First-principles data

r2SCAN meta-GGA run on Li2Sr3Mg2Al2N6 (Cm, monoclinic) finished: modulus of rigidity (G) = 75 GPa, Young's modulus = 182 GPa
r2SCAN meta-GGA run on Hf3ZrC4 (Pm-3m) finished: modulus of rigidity (G) = 189 GPa, Young's modulus = 449 GPa
r²SCAN+rVV10 run on Cd3I5 (C2/m, monoclinic) finished: modulus of rigidity (G) = 9 GPa, Young's modulus = 22 GPa
GGA-PBEsol run on Ta4GeC3 (P63/mmc, hexagonal) finished: modulus of rigidity (G) = 142 GPa, Young's modulus = 362 GPa
r2SCAN meta-GGA run on Ni3GeSb (Pnma, orthorhombic) finished: modulus of rigidity (G) = 59 GPa, Young's modulus = 157 GPa
r2SCAN meta-GGA run on NaCl-type protactinium carbide finished: modulus of rigidity (G) = 85 GPa, Young's modulus = 220 GPa
r2SCAN meta-GGA run on Ge2MoN4 (P63/mmc, hexagonal) finished: modulus of rigidity (G) = 72 GPa, Young's modulus = 175 GPa
r2SCAN meta-GGA run on KZr3O2N2 (R-3m, rhombohedral) finished: modulus of rigidity (G) = 90.3 GPa, Young's modulus = 228 GPa